InGaAlBAsN3 [P1] by PET-MAD-S 1.6 (machine-learned potential) => G_Hill 77.71 GPa, modulus of elasticity (Hill average) 199.1 GPa, frequency of the highest optical mode at Γ in the computed cell 801.6 cm^-1, alloy formation enthalpy from the I-4 parent compounds InGaAlBAs4 and InGaAlBN4 256.9 meV atom⁻¹, ν (Hill average) 0.281, longitudinal sound speed in the polycrystalline material 6.766 km/s
InTlSr2Br6 [R3] by MACE-MPA-0 (machine-learned potential) => G_Hill 5.43 GPa, modulus of elasticity (Hill average) 14.68 GPa, elastic stiffness constant C11 25.73 GPa, elastic stiffness constant C12 16.22 GPa, elastic stiffness constant C13 13.03 GPa, elastic stiffness constant C33 17.42 GPa
CaAl2B2O7 [R32] by PBEsol => G_Hill 34.45 GPa, modulus of elasticity (Hill average) 92.93 GPa, elastic stiffness constant C11 191.1 GPa, elastic stiffness constant C12 65.07 GPa, elastic stiffness constant C13 60.93 GPa
Mg3P2 [P-3m1] by PET-OMAD-S (machine-learned potential) => G_Hill 27.83 GPa, modulus of elasticity (Hill average) 72.60 GPa, elastic stiffness constant C11 113.1 GPa, elastic stiffness constant C12 52.64 GPa, elastic stiffness constant C13 33.70 GPa, elastic stiffness constant C33 95.97 GPa
CuPdAsO [P4/nmm] by MACE-MPA-0 (machine-learned potential) => G_Hill 14.01 GPa, modulus of elasticity (Hill average) 38.65 GPa, elastic stiffness constant C11 113.4 GPa, elastic stiffness constant C12 79.90 GPa, elastic stiffness constant C13 33.51 GPa, elastic stiffness constant C33 46.00 GPa
TaScBa2O6 [C2/m] by PBEsol => G_Hill 100.1 GPa, modulus of elasticity (Hill average) 249.3 GPa, ν (Hill average) 0.245, longitudinal sound speed in the polycrystalline material 6.422 km/s, isotropic aggregate V_S 3.732 km/s
AuPt6Sb [Fm-3m] by PET-OMat-S (machine-learned potential) => G_Hill 26.50 GPa, modulus of elasticity (Hill average) 76.04 GPa, elastic stiffness constant C11 211.6 GPa, elastic stiffness constant C12 186.5 GPa, elastic stiffness constant C44 43.48 GPa, ν (Hill average) 0.435
Li3PSe4 [P-43m] by PET-OMAD-S (machine-learned potential) => G_Hill 2.88 GPa, modulus of elasticity (Hill average) 7.81 GPa, elastic stiffness constant C11 19.56 GPa, elastic stiffness constant C12 3.64 GPa, elastic stiffness constant C44 1.22 GPa, ν (Hill average) 0.355
ScNa2SbS4 [P2/m] by MACE-MPA-0 (machine-learned potential) => G_Hill 26.44 GPa, modulus of elasticity (Hill average) 66.06 GPa, ν (Hill average) 0.249, longitudinal sound speed in the polycrystalline material 4.959 km/s, isotropic aggregate V_S 2.865 km/s, Debye temperature from elastic constants 338.1 K
In2BSb3 [P3m1] by SG4 => G_Hill 18.81 GPa, modulus of elasticity (Hill average) 50.26 GPa, elastic stiffness constant C11 68.10 GPa, elastic stiffness constant C12 39.38 GPa, elastic stiffness constant C13 35.39 GPa, elastic stiffness constant C33 112.8 GPa
Hg2Cd4Se4TeS [Cm] by Stillinger-Weber (force field) => G_Hill 25.77 GPa, modulus of elasticity (Hill average) 66.36 GPa, frequency of the highest optical mode at Γ in the computed cell 341.9 cm^-1, alloy formation enthalpy from the Cm parent compounds Cd2HgSe2Te and Cd2HgSe2S 5.469 meV atom⁻¹, ν (Hill average) 0.288, longitudinal sound speed in the polycrystalline material 3.647 km/s
Hg2Ge2P3Sb [C2] by PET-MAD-S 1.6 (machine-learned potential) => G_Hill 30.12 GPa, modulus of elasticity (Hill average) 78.03 GPa, ν (Hill average) 0.295, longitudinal sound speed in the polycrystalline material 4.003 km/s, isotropic aggregate V_S 2.158 km/s, Debye temperature from elastic constants 247.2 K